Simulation summary

DFT (r2SCAN) gives glide on (111) with slip vector 1/6[11-2] in Pd (Fm-3m, #225) (ε_zz = −3% (z ∥ plane normal), enthalpy at the corresponding fixed σ_zz) (remark: not checked against measurements) an unstable stacking energy, atoms relaxed only perpendicular to the fault plane of 307 mJ/m², a normalised shear displacement at the peak of the γ-line, out-of-plane relaxation only of 0.6, an ideal shear strength (atoms relaxed only normal to the slip plane) of 5.17 GPa and a generalized stacking fault energy (GSFE) at the end of the slip path, relaxed only normal to the fault plane of 203 mJ/m².
DFT (r2SCAN) gives glide on (10-10) with slip vector 1/3[-12-10] in Re (P63/mmc, #194) (ε_zz = −3% (z ∥ plane normal), enthalpy at the corresponding fixed σ_zz) (remark: not checked against measurements) an unstable stacking energy, atoms relaxed only perpendicular to the fault plane of 1393 mJ/m², a normalised shear displacement at the peak of the γ-line, out-of-plane relaxation only of 0.5 and an ideal shear strength (atoms relaxed only normal to the slip plane) of 20.86 GPa.
PBEsol on r2SCAN geometries gives [100](010) slip in Ag3Sn (Pmmn, #59) (slip between neighbouring atomic layers 2.40 Å apart, cell setting with b < c < a) (remark: not checked against measurements) a γ_usf, relaxed parallel as well as perpendicular to the slip plane of 271 mJ/m².
LDA on r2SCAN geometries predicts that glide on (110) with slip vector 1/2[1-11] in RhAl (Pm-3m, #221) (remark: not checked against measurements; the energy rises all the way to the end) has an unstable stacking energy, atoms relaxed only perpendicular to the fault plane of 1322 mJ/m².
PBEsol on r2SCAN geometries predicts that glide on (111) with slip vector 1/2[1-10] in AlSb (F-43m, #216) (shuffle plane, 3% tension along the slip-plane normal, work done against that constant stress included) (remark: not checked against measurements) has an unstable stacking energy, atoms relaxed only perpendicular to the fault plane of 837 mJ/m².
LDA on r2SCAN geometries gives glide on (111) with slip vector 1/2[1-10] in CdS (F-43m, #216) (cut through the narrowly spaced double layer, i.e. the glide set) (remark: not checked against measurements) a γ_usf, relaxed parallel as well as perpendicular to the slip plane of 702 mJ/m².
DFT (r2SCAN) gives glide on (0001) with slip vector 1/3[1-100] in GaN (P63mc, #186) (glide set, ε_xx = ε_yy = +2% with z along the slip-plane normal) (remark: not checked against measurements) an unstable stacking energy, atoms relaxed only perpendicular to the fault plane of 1706 mJ/m², a normalised shear displacement at the peak of the γ-line, out-of-plane relaxation only of 0.5, an ideal shear strength (atoms relaxed only normal to the slip plane) of 29.06 GPa and a generalized stacking fault energy (GSFE) at the end of the slip path, relaxed only normal to the fault plane of 62.0 mJ/m².
PBEsol on r2SCAN geometries gives glide on (11-22) with slip vector 1/3[-1-123] in Mg (P63/mmc, #194) (remark: not checked against measurements) an unstable stacking energy, atoms relaxed only perpendicular to the fault plane of 538 mJ/m².